| Formula | Case | Functional | e²qQ/h of ²⁷Al [MHz] | Spin-up minus spin-down electron count in the atom's Voronoi cell [electrons] |
|---|---|---|---|---|
| alpha-Al$_{2}$O$_{3}$ | substitutional La impurity at the Al site (La$_{Al}$), charge +1, spin 1/2, about C1 symmetry, nucleus: Al with 6 O at 1.78 to 2.05 Å, 2.01 Å from the atom with the most spin | r2SCAN on HSE06 geometries | 5.59 | -0.006 |
| wurtzite AlN | substitutional C impurity at the Al site (C$_{Al}$), charge +2, spin 1/2, about Cs symmetry, nucleus: Al with 4 N at 1.85 to 2.04 Å, 5.15 Å from the atom with the most spin, mean of 2 alike | DD-PBE0 on HSE06 geometries | 12.5 | 0.000 |